{"formula": "TiO2(B)", "sg": "C2/m", "xc": "DFT-PBEsol", "elastic-constant Debye temperature TD [K]": 608.7, "expt.": "TiO2 (tetragonal): Debye temperature = 758 K (4 K)"}
{"formula": "SnSrLa2O6", "sg": "No. 148", "xc": "DFT (LDA)", "elastic-constant Debye temperature TD [K]": 372.0}
{"formula": "NbAlSrBaO6", "sg": "No. 216", "xc": "PET-OMat-S (machine-learned potential)", "elastic-constant Debye temperature TD [K]": 577.9}
{"formula": "Al2CaC2", "sg": "No. 164", "xc": "DFT-PBEsol", "elastic-constant Debye temperature TD [K]": 848.6}
{"formula": "GaZnZrHf", "sg": "No. 119", "xc": "DFT-PBEsol", "elastic-constant Debye temperature TD [K]": 295.0}
{"formula": "Ga2In2Cd4SrBa", "sg": "No. 38", "xc": "DFT-HSE06", "elastic-constant Debye temperature TD [K]": 216.0}
{"formula": "Ni2LaPN", "sg": "No. 63", "xc": "SevenNet-l3i5 (machine-learned potential)", "elastic-constant Debye temperature TD [K]": 382.5}
{"formula": "CuGeSiP3", "sg": "Cm", "xc": "DFT-PBEsol", "elastic-constant Debye temperature TD [K]": 468.1}
{"formula": "AlGaPbO4", "sg": "No. 125", "xc": "DFT-PBEsol", "elastic-constant Debye temperature TD [K]": 299.0}
{"formula": "Al4InP4Sb", "sg": "No. 160", "xc": "DFT (LDA)", "elastic-constant Debye temperature TD [K]": 403.1}
{"formula": "Ca2HFCl2", "sg": "P-4m2", "xc": "optPBE-vdW", "elastic-constant Debye temperature TD [K]": 398.5}